First-principles data

crystal, system, functional, remark, result
a-HfO2 (6.7 OH/nm²), "reaction O-H* + Hf(NMe2)4 → O-Hf(NMe2)3* + HNMe2 (Hf(NMe2)4 = tetrakis(dimethylamido)hafnium) at a full inhibitor layer of p-toluidine (bound by toluidine + OH* → C7H8N* + H2O; 4.2 per nm²), 1.19 nm² cell", ωB97M-V//r²SCAN+rVV10, "not checked against measurements; from a constrained structure, not a true saddle; one patch of a glass that a learned potential made", "ETS relative to the separated reactants 4.94 eV; surface reaction barrier starting from the adsorbed state 5.71 eV; change in transition-state energy on inhibition, inhibited minus uninhibited, most favourable site on each surface 7.07 eV"
bare W(110) surface, "reaction Mo(C6H6)2 → C12H11Mo* + H* (by C-H scission) at a full inhibitor layer of butanethiol (bound by BuSH → C4H9S* + ½ H2; 6.1 per nm²), 1.48 nm² cell", r²SCAN+rVV10, "not checked against measurements; a structure isn't fully relaxed; from a constrained structure, not a true saddle; the inhibitors move aside, over an unknown barrier", "ETS relative to the separated reactants 6.13 eV; change in transition-state energy on inhibition, inhibited minus uninhibited, most favourable site on each surface 9.97 eV"
bare Cu(111) surface, "reaction Ru(chd)(CO)3 → Ru(CO)3* + chd* (Ru(chd)(CO)3 = tricarbonyl(1,3-cyclohexadiene)ruthenium) at a full inhibitor layer of 3-hexyne (bound by hexyne → C6H9* + ½ H2; 2.7 per nm²), less one molecule per cell,, 1.48 nm² cell", r²SCAN+rVV10, "not checked against measurements; the inhibitors move aside, over an unknown barrier; the top may be a constrained point on the way into the layer", "ETS relative to the separated reactants -0.44 eV; change in transition-state energy on inhibition, inhibited minus uninhibited, most favourable site on each surface 0.64 eV"
"Ru(0001)-(2×2)-O (0.25 ML, hcp sites)", "reaction Ru(EtCp)2 → C14H17Ru* + H* (by C-H scission, with the H going to the surface's O; Ru(EtCp)2 = bis(ethylcyclopentadienyl)ruthenium) at a full inhibitor layer of aniline (bound by aniline → C6H6N* + ½ H2; 4.0 per nm²), less one molecule per cell,, 1.76 nm² cell", r²SCAN+rVV10, not checked against measurements; an unconfirmed saddle, "ETS relative to the separated reactants 0.23 eV; surface reaction barrier starting from the adsorbed state 1.11 eV; change in transition-state energy on inhibition, inhibited minus uninhibited, most favourable site on each surface 1.05 eV"
"wurtzite-structure (B4) CoO(0001) with 5.7 bridging OH per nm², standing in for the native oxide of cobalt", "reaction HfCl4 → HfCl3* + Cl* at a full inhibitor layer of 3-hexyne (bound by hexyne + H* → C6H11*; 2.8 per nm²), 1.40 nm² cell", rev-vdW-DF2//r²SCAN+rVV10, "not checked against measurements; the top may be a constrained point on the way into the layer; the top of the way in, as none of the reaction's own was located; this method nearly closes the oxide's gap", "ETS relative to the separated reactants 0.25 eV; change in transition-state energy on inhibition, inhibited minus uninhibited, most favourable site on each surface 2.59 eV"
bare TiN(100), "reaction InMe3 → InMe2* + Me* (InMe3 = trimethylindium) at a full inhibitor layer of butanethiol (bound by BuSH → C4H9S* + ½ H2; 5.6 per nm²), less one molecule per cell,, 1.78 nm² cell", rev-vdW-DF2//r²SCAN+rVV10, "not checked against measurements; from a constrained structure, not a true saddle; the inhibitors move aside, over an unknown barrier; the reference layer relaxed to a lower form; the top may be a constrained point on the way into the layer", "ETS relative to the separated reactants 0.72 eV; change in transition-state energy on inhibition, inhibited minus uninhibited, most favourable site on each surface 1.22 eV"
bare amorphous Al2O3, "reaction [C6H5N]H* + Ru(EtCp)2 → [C6H5N]Ru(EtCp)* + EtCpH (Ru(EtCp)2 = bis(ethylcyclopentadienyl)ruthenium) at a full inhibitor layer of aniline (bound by aniline → C6H6N* + H*; 2.7 per nm²), 1.11 nm² cell", rev-vdW-DF2//r²SCAN+rVV10, not checked against measurements; an unconfirmed saddle; one patch of a glass that a learned potential made, ETS relative to the separated reactants 2.60 eV; surface reaction barrier starting from the adsorbed state 3.78 eV
bare Mo(110) surface, "reaction [C4H9S]* + ZnEt2 → Et* + [C4H9S]ZnEt (ZnEt2 = diethylzinc) at a full inhibitor layer of butanethiol (bound by BuSH → C4H9S* + ½ H2; 5.9 per nm²), 1.54 nm² cell", optB88-vdW//r²SCAN+rVV10, "not checked against measurements; from a constrained structure, not a true saddle; the products lie above the transition state; the top may be a constrained point on the way into the layer", ETS relative to the separated reactants 2.19 eV